Computed values

1. Eu2Te4O11 (C2/c): HSE06 calculated bandgap energy 2.61 eV
2. FrGdCdSe3 (Cmcm): HSE06 calculated bandgap energy 2.97 eV
3. C9H14N3O10S3Sm (P-1): r2SCAN+rVV10 (remark: 4f levels left out) calculated bandgap energy 3.60 eV
4. CsRbGa2H8 (R-3m): HSE06 calculated bandgap energy 5.68 eV
5. Na2HgPdCl6 (P1): r2SCAN+rVV10 calculated bandgap energy 1.57 eV
6. CsHoHgTe3 (Cmcm): HSE06 (remark: 4f levels left out) calculated bandgap energy 1.70 eV
7. LaAuOS (P21): HSE06 calculated bandgap energy 3.23 eV
8. Ba2EuNbO6 (Fm-3m): r2SCAN calculated bandgap energy 0.57 eV
9. BaCaPI (R3m): HSE06 calculated bandgap energy 2.13 eV
10. Zn2FeAl3O8 (R-3m): GW (G0W0@r2SCAN) calculated bandgap energy 3.95 eV
11. Tl6AtBr5 (C2/m): r2SCAN+rVV10 calculated bandgap energy 2.14 eV
12. CaTiGeO5 (C2/c): HSE06 calculated bandgap energy 4.48 eV